Simulation summary

Crystal & Space group & Case & Theory & Remark & Result & measured \\
\hline
GaB$_2$N$_2$P & P3m1 & - & PBEsol & - & directionally averaged hole effective mass (harmonic mean) 0.371 m₀ & - \\
ScGaN$_2$ & P3m1 & - & PBE & - & directionally averaged hole effective mass (harmonic mean) 2.529 m₀ & - \\
TaNbO5 & P2/m & -0.5% biaxial strain in the (100) plane & r2SCAN & - & directionally averaged hole effective mass (harmonic mean) 1.708 m₀; energy relative to the unstrained structure 0.776 meV/atom; mean biaxial stress (tension positive) -1.685 GPa & - \\
Cd$_4$Pb$_2$S$_3$Se$_3$ & P3m1 & - & PBE & doubtful & directionally averaged hole effective mass (harmonic mean) 0.828 m₀ & - \\
tetragonal LuYSc$_{2}$O$_{6}$ & P4/mmm & on the lattice of LuYAl2O6 & PBE & - & directionally averaged hole effective mass (harmonic mean) 0.630 m₀ & - \\
SrSc$_2$ZrO$_6$ & R32 & - & PBE & - & directionally averaged hole effective mass (harmonic mean) 0.871 m₀ & - \\
Bi$_2$GaSbTe$_6$ & - & sheet, in the Bi$_2$InSbTe$_6$ lattice & PBEsol & - & directionally averaged hole effective mass (harmonic mean) 0.771 m₀ & - \\
indium(II) sulfide (InS) & - & sheet, -1.5% in-plane uniaxial strain perpendicular to the shortest lattice vector & PBEsol & doubtful & directionally averaged hole effective mass (harmonic mean) 4.185 m₀ & - \\
GeSi$_4$C$_5$ & I$\bar{4}$m2 & - & r2SCAN & - & directionally averaged hole effective mass (harmonic mean) 0.454 m₀ & - \\
cubic perovskite lead metastannate & Pm$\bar{3}$m & - & TASK & doubtful & directionally averaged hole effective mass (harmonic mean) 1.536 m₀ & - \\
Ge2Si3 & Cm & at 3 GPa & GFN1-xTB (tight binding) & - & directionally averaged hole effective mass (harmonic mean) 0.215 m₀ & - \\
In$_4$GaAlP$_6$ & P3m1 & - & RPBE & - & directionally averaged hole effective mass (harmonic mean) 0.262 m₀ & - \\
beta-germanium(IV) nitride & P6$_3$/m & (0001) plane strained biaxially by +1% & PBEsol & doubtful & directionally averaged hole effective mass (harmonic mean) 3.783 m₀ & - \\
lithium bromide (LiBr) & Fm$\bar{3}$m & in the LiCl lattice & PBE & - & directionally averaged hole effective mass (harmonic mean) 0.825 m₀ & - \\
Si5Ge3 & P-43m & +2.4% biaxial strain in the (111) plane & PBE & - & directionally averaged hole effective mass (harmonic mean) 0.151 m₀; energy relative to the unstrained structure 14.01 meV/atom; mean biaxial stress (tension positive) 4.143 GPa & - \\
GeSi$_{11}$ & P$\bar{4}$m2 & (001) plane strained biaxially by +1.2% & r2SCAN & - & directionally averaged hole effective mass (harmonic mean) 0.209 m₀; energy relative to the unstrained structure 3.202 meV/atom; mean biaxial stress (tension positive) 2.104 GPa & - \\
InGaAl2AsP2Sb & Pm & +1.5% shear strain between [001] and [010] & WC & doubtful: the gap is so narrow that the bands may be inverted & directionally averaged hole effective mass (harmonic mean) 0.154 m₀ & - \\
tetragonal Ru2Si3 & P-4c2 & - & PBEsol & - & directionally averaged hole effective mass (harmonic mean) 0.376 m₀ & Ru2Si3 (orthorhombic, Pbcn): hole mass = 7.5 m_e (Hall mobility and Seebeck) \\
cubic lead hafnium oxide & Pm$\bar{3}$m & - & revTPSS & doubtful & directionally averaged hole effective mass (harmonic mean) 0.460 m₀ & - \\
Zn$_8$S$_5$Se$_3$ & P3m1 & - & PBE+D3(BJ) & - & directionally averaged hole effective mass (harmonic mean) 0.408 m₀ & - \\
Sc$_2$O$_2$Te & I4/mmm & - & LAK & - & directionally averaged hole effective mass (harmonic mean) 0.393 m₀ & - \\
BeCd$_2$ZnSe$_4$ & Pm & (100) plane strained biaxially by +1.5% & PBE+D3 & - & directionally averaged hole effective mass (harmonic mean) 0.273 m₀ & - \\
Ga$_3$AlO$_6$ & R3 & +4.5% (0001) biaxial strain, out-of-plane dimension fixed & PBE & - & directionally averaged hole effective mass (harmonic mean) 1.753 m₀; energy relative to the unstrained structure 57.52 meV/atom; mean biaxial stress (tension positive) 19.39 GPa & - \\
Li$_2$SnWO$_6$ & R3 & - & r2SCAN & - & directionally averaged hole effective mass (harmonic mean) 2.519 m₀ & - \\